PBEsol predicts that the (110) surface of Cs (space group Fm-3m) (13.4 Å film) has an average nearest-neighbour interatomic distance of 5.362 Å, a distance between the top and bottom atomic planes of the slab of 10.73 Å and a min. internuclear distance of 5.361 Å. PBEsol gives the VTa2C3(010) surface (space group #15) (film thickness 13.9 Å) an average nearest-neighbour interatomic distance of 2.114 Å, a distance between the top and bottom atomic planes of the slab of 12.39 Å and a min. internuclear distance of 1.992 Å. PBE predicts that the Ru2CrZr(110) surface (space group #123) (film thickness 6.7 Å) has an average nearest-neighbour interatomic distance of 2.606 Å, a distance between the top and bottom atomic planes of the slab of 4.792 Å and a min. internuclear distance of 2.510 Å. PBE+D3(BJ) predicts that an atomically thin sheet of SnGeS2Se2 (space group #6) (1 ML) has an average nearest-neighbour interatomic distance of 2.520 Å, a distance between the outermost atomic planes of 3.032 Å, a unit-cell parameter a of 3.625 Å and a b of 6.283 Å. PBEsol gives a (110) slab of RhMn (about 8 Å thick, with rhenium in place of the outermost manganese) an average nearest-neighbour interatomic distance of 2.576 Å, a distance between the outermost atomic planes of 7.127 Å and a shortest interatomic distance between a substituted site and the remainder of the film of 2.575 Å. PBEsol predicts that the (010) surface of marcasite-type RuAs2 (space group Pnnm) (6.2 Å film) has an average nearest-neighbour interatomic distance of 2.378 Å, a distance between the top and bottom atomic planes of the slab of 4.796 Å and a min. internuclear distance of 2.341 Å. PBE gives the K2PtCl6-type rubidium hexachlorotitanate(111) surface (film thickness 17.7 Å) an average nearest-neighbour interatomic distance of 2.625 Å, a distance between the top and bottom atomic planes of the slab of 14.62 Å and a min. internuclear distance of 2.343 Å. r²SCAN predicts that the (010) surface of TaVO5 (space group P21/m) (3.7 Å film) has an average nearest-neighbour interatomic distance of 1.761 Å, a distance between the top and bottom atomic planes of the slab of 2.213 Å and a min. internuclear distance of 1.626 Å. PBE gives the (100) surface of LuNi2B2C (space group I4/mmm) (3.5 Å film) an average nearest-neighbour interatomic distance of 1.805 Å, a distance between the top and bottom atomic planes of the slab of 2.023 Å and a min. internuclear distance of 1.477 Å. PBEsol gives the (001) surface of Cd2As3I (space group C2/c) (11.7 Å film) an average nearest-neighbour interatomic distance of 2.602 Å, a distance between the top and bottom atomic planes of the slab of 10.89 Å and a min. internuclear distance of 2.397 Å. r²SCAN predicts that the zinc silicate(010) surface (space group #55) (film thickness 9.4 Å) has an average nearest-neighbour interatomic distance of 1.826 Å, a distance between the top and bottom atomic planes of the slab of 7.686 Å and a min. internuclear distance of 1.737 Å. r²SCAN gives the (10-10) surface of hcp Y (space group P63/mmc) (12.5 Å film) an average nearest-neighbour interatomic distance of 3.497 Å, a distance between the top and bottom atomic planes of the slab of 10.44 Å and a min. internuclear distance of 3.441 Å. PBEsol predicts that a (10-10) film of Ta2C (about 11 Å thick, with W for the outermost Ta) has an average nearest-neighbour interatomic distance of 2.131 Å, a distance between the outermost atomic planes of 9.065 Å and a shortest interatomic distance between a substituted site and the remainder of the film of 2.041 Å. PBEsol predicts that the (010) surface of fergusonite LaNbO4 (space group C2/c) (5.7 Å film) has an average nearest-neighbour interatomic distance of 1.927 Å, a distance between the top and bottom atomic planes of the slab of 4.724 Å and a min. internuclear distance of 1.825 Å. PBEsol gives the Al3Cu(010) surface (space group #12) (film thickness 5.6 Å) an average nearest-neighbour interatomic distance of 2.578 Å, a distance between the top and bottom atomic planes of the slab of 4.259 Å and a min. internuclear distance of 2.515 Å. PBEsol gives an atomically thin sheet of PtPdBr4 an average nearest-neighbour interatomic distance of 2.424 Å, a distance between the outermost atomic planes of 5.399 Å, a unit-cell parameter a of 6.533 Å, a b of 8.440 Å and a mean Br–neighbor distance (2 nearest neighbors) of 2.429 Å. PBE gives the wurtzite zinc sulphide(11-20) surface (film thickness 7.7 Å) an average nearest-neighbour interatomic distance of 2.290 Å, a distance between the top and bottom atomic planes of the slab of 6.020 Å and a min. internuclear distance of 2.263 Å. PBEsol predicts that a (11-20) slab of Ta2CS (slab thickness of about 8 Å, indexed in the ordered cell, C atoms nearest the surface replaced with Si) has an average nearest-neighbour interatomic distance of 2.264 Å, a distance between the outermost atomic planes of 7.690 Å and a shortest interatomic distance between a substituted site and the remainder of the film of 2.508 Å. r²SCAN predicts that the (11-20) surface of CuPt-ordered GaAlAs2 (space group R3m) (6.0 Å film) has an average nearest-neighbour interatomic distance of 2.438 Å, a distance between the top and bottom atomic planes of the slab of 4.469 Å and a min. internuclear distance of 2.421 Å. PBE gives the iron diantimonide(010) surface (space group #58) (film thickness 6.5 Å) an average nearest-neighbour interatomic distance of 2.554 Å, a distance between the top and bottom atomic planes of the slab of 5.268 Å and a min. internuclear distance of 2.544 Å. PBEsol gives the Bi3SbSe3Te3(010) surface (space group #8) (film thickness 6.3 Å) an average nearest-neighbour interatomic distance of 2.764 Å, a distance between the top and bottom atomic planes of the slab of 5.998 Å and a min. internuclear distance of 2.585 Å. PBEsol predicts that BaCaSn2O6 (space group I-42m) (remark: doubtful) has an average nearest-neighbour interatomic distance of 2.168 Å and a unit cell dimension c of 8.256 Å. PBE gives the WTl2Cl6(111) surface (space group #225) (film thickness 11.6 Å) an average nearest-neighbour interatomic distance of 2.586 Å, a distance between the top and bottom atomic planes of the slab of 8.607 Å and a min. internuclear distance of 2.369 Å. LDA gives the (010) surface of TiO2 (space group Pnma) (7.4 Å film) an average nearest-neighbour interatomic distance of 1.798 Å, a distance between the top and bottom atomic planes of the slab of 5.984 Å and a min. internuclear distance of 1.792 Å.